First-principles data

HSE (33% exact exchange) defect energies with mass action predicts that ZnSe, doped with 10^16.5 cm⁻³ N, grown at 550 °C with anion share 0 and 10^0 bar of hydrogen, annealed at 550 °C has a log10 of the free hole concentration p in cm⁻³ of 16.28.
HSE (25% exact exchange in Si, 33% in Ge) defect energies in mass action gives 10^19.3 cm⁻³ B-doped Si after growth at 1200 °C in 10^0 bar of hydrogen followed by an anneal at 600 °C a log10 of the free hole concentration p in cm⁻³ of 19.30, a log₁₀ solid solubility (cm⁻³) of 19.68 and a solute supersaturation Δμ of -0.172 eV.
Our DFT code (r2SCAN) predicts that SiGe:Ga (25% Ge, N_Ga = 10^19.5 cm⁻³, T_growth = 600 °C) has a log10 of the free hole concentration p in cm⁻³ of 19.50, an acceptor depth of 0.0320 eV and a solute supersaturation Δμ of -0.152 eV.
HSE (33% exact exchange) defect energies in mass action gives GaAs with Be impurities at 10^18.45 cm⁻³, grown at 660 °C under conditions corresponding to 0.52 on a scale from anion-poor (0) to anion-rich (1) a log10 of the free hole concentration p in cm⁻³ of 18.45, a base-10 logarithm of the compensating charge per cubic centimeter of 12.1 and a solute supersaturation Δμ of -0.490 eV.
VASP (PBEsol with hybrid band edges) gives WSe2, doped with 10^17.1 cm⁻³ As, grown at 900 °C with anion share 0.3 and 10^−3.5 bar of hydrogen, annealed at 425 °C a log10 of the free hole concentration p in cm⁻³ of 16.44 and a solute supersaturation Δμ of -0.657 eV.
Our DFT code (r2SCAN) gives SnS, doped with 10^18.7 cm⁻³ Li, grown at 400 °C with anion share 0.5 a log10 of the free hole concentration p in cm⁻³ of 19.42, an acceptor depth of 0.00141 eV, a base-10 logarithm of the compensating charge per cubic centimeter of 12.33, a log₁₀ solid solubility (cm⁻³) of 20.15 and a solute supersaturation Δμ of -0.331 eV.
Our DFT code (r2SCAN) predicts that GaSe, doped with 10^17.4 cm⁻³ Cd, grown at 900 °C with anion share 0.9 and 10^−2.5 bar of hydrogen has a log10 of the free hole concentration p in cm⁻³ of 17.03, a base-10 logarithm of the compensating charge per cubic centimeter of 14.34 and a solute supersaturation Δμ of -0.263 eV.
VASP (PBEsol with hybrid band edges) gives CuI, doped with 10^15 cm⁻³ S, grown at 200 °C with anion share 0.8 a log10 of the free hole concentration p in cm⁻³ of 18.71, a base-10 logarithm of the compensating charge per cubic centimeter of 16.37, a log₁₀ solid solubility (cm⁻³) of 16.70 and a solute supersaturation Δμ of -0.0800 eV.